First-principles data

[r²SCAN+rVV10] MnSbSe2Br [Pnma]: high-frequency edge of the phonon DOS = 231 1/cm, frequency of the uppermost LO branch as q → 0 = 231 1/cm, ⟨ωph⟩ = 122 1/cm, Debye temperature ΘD based on the mean phonon frequency ⟨ω⟩ = 234 K, largest phonon band gap = 0 1/cm, ZPE = 22.7 meV atom⁻¹
[r2SCAN] strontium zirconate [P4/mbm]: static dielectric constant κ = 118.0 [lab value: SrZrO3 (Pnma): static permittivity = 30 (ceramic, at 7 GHz)]